DFT results

We ran PET-OMat-S (machine-learned potential) on ordered In₀.₆Ga₀.₄As₀.₃P₀.₃Sb₀.₄ (C222) and found that its longitudinal wave velocity of the polycrystalline aggregate is 4.067 km/s, its transverse elastic wave velocity in the polycrystal is 2.303 km/s and its elastic-constant Debye temperature TD is 248.7 K.
When the (112̄0) surface of ZnCaSi (P6₃/mmc) (6.3 Å film) is calculated with DFT-LDA, the vacuum work function is 3.96 eV.
When the (101̄0) surface of Al₄NiPt₂ (R3̄m) (3.6 Å film) is calculated with DFT-LDA, the vacuum work function is 4.15 eV.
We ran HISS on a thin (101)-oriented layer of In₄CuNi (about 7 Å thick ({111} on the underlying cubic axes), with Au for the outermost In) and found that its density of electronic states g(E) within roughly 0.2 eV on either side of the Fermi level is 0.321 states/eV per atom.
We ran PET-OMAD-S (machine-learned potential) on ZnCu₂AuY₄ (R3̄m) (remark: without LO-TO splitting) and found that its maximum zone-center phonon frequency (no LO-TO splitting) is 164 cm-1.
We ran HSEsol on the (110) surface of NiPd₄Fe₄ (I4/mmm) (11.4 Å film) and found that its largest single-site spin moment (m_max) is 3.536 μB.
When the (001) surface of BiRhSe (P2₁3) (12.6 Å film) is calculated with optB86b-vdW (remark: doubtful: the gap is so narrow that the bands may be crossed or inverted), the calculated Eg (direct) is 0.177 eV.
When a thin (112̄0)-oriented layer of SnAuBa (about 12 Å thick, with Si for the outermost Sn) is calculated with DFT (PBEsol), the average nearest-neighbor distance ⟨dNN⟩ is 2.830 Å, the thickness excluding van der Waals radii is 9.647 Å and the distance from a substituted site to the nearest host atom in the film is 2.430 Å.
We ran r2SCAN+rVV10 on the (110) surface of In₄PdLa (Cmcm) (13.2 Å film) and found that its E_surf is 1.11 J/m2.
When a neutral Mg-on-Cd antisite (next to 4 Te) in Mg2Cd2SeTe3 (C2) (32-atom cell) is calculated with r2SCAN meta-GGA, the average outward movement of the atoms coordinating the defect site is -0.043 Å and the largest atomic shift in the host crystal is 0.043 Å.
We ran r2SCAN meta-GGA on In substituting for V in alpha-Sr2VO4 (I4/mmm) (1 in 5) (remark: doubtful: the average over energy may be far from the value at the Fermi level itself, and can even change the other way) and found that its density of electronic states g(E) within roughly 0.4 eV on either side of the Fermi level is 0.185 states/eV per atom.
We ran DFT (PBEsol) on substitutional Mn on the Y site in Y3ScO6 (R-3, rhombohedral) (8.33% Mn) and found that its M_tot per cell is 4 μB and its largest single-site spin moment (m_max) is 3.329 μB.
We ran r2SCAN+D3(BJ)+SOC on neutral V_S (next to 2 Cu and 2 Rh) in Cu₃Rh₃S₈ (R3̄m) (28-atom cell) and found that its density of electronic states g(E) within roughly 0.4 eV on either side of the Fermi level is 0.533 states/eV per atom.
We ran DFT (PBEsol) on the (100) surface of Ir₂Mo (Pnma) (7.1 Å film) and found that its density of electronic states g(E) within roughly 0.2 eV on either side of the Fermi level is 1.077 states/eV per atom.
When the (100) surface of PdLaGe₂Si (I4mm) (6.7 Å film) is calculated with r2SCAN meta-GGA, the vacuum work function is 3.95 eV.
When Sn₃Y₂La₄N₂ (Imm2) is calculated with SevenNet-0 (machine-learned potential), the ΔEf is -1.04 eV atom⁻¹.
When FeZr₁₀Sb₅ (C2) is calculated with HSE12s, the density of electronic states g(E) within roughly 0.4 eV on either side of the Fermi level is 0.553 states/eV per atom and the largest single-site spin moment (m_max) is 3.447 μB.
We ran PET-MAD-S 1.6 (machine-learned potential) on SrMgCu2Ga2 (P-3m1) and found that its ΔEf is -0.34 eV atom⁻¹.
We ran MS-B86bl on Cd_Ag in Zn₂AgMg₄Sr (R3̄m) (1 in 4) and found that its density of electronic states g(E) within roughly 0.4 eV on either side of the Fermi level is 0.408 states/eV per atom.
We ran PET-MAD-S 1.6 (machine-learned potential) on Ti₂ZrNbAs₂ (Cmcm) and found that its ΔEf is -0.93 eV atom⁻¹.
In experiments on ZnMoO4 (wolframite, P2/c), the band gap is 3.22 eV. We ran r2SCAN meta-GGA on zinc molybdate (C2/m) and found that its calculated largest energy gap near the Fermi level is 3.827 eV and its calculated energy of the lowest unoccupied state relative to the highest occupied state is 3.827 eV.
When As_N (next to 2 Ge) in ZnY₂GeN₄ (Pm) (1 in 16) is calculated with vdW-DF2 (remark: doubtful: it includes the strain energy of another functional's geometry), the substitution energy is -1.35 eV.
We ran DFT-LDA on the (101) surface of Mn₂WTa₃ (P4/mmm) (11.7 Å film) (remark: doubtful: the result may owe much to the strain of another method's geometry) and found that its largest single-site spin moment (m_max) is 3.791 μB.
When Ag_Mg in half-Heusler NiMgSb (1 in 8) is calculated with DFT (PBEsol), the density of electronic states g(E) within roughly 0.4 eV on either side of the Fermi level is 0.485 states/eV per atom.